oxygen vacancy, low-density amorphous InGaZnO4, 5.24 g/cc, average over samples / HISS (remark: a learned potential made the glass; not checked against measurements) / Em (long-range, from the deepest site), q = +2 1.88 eV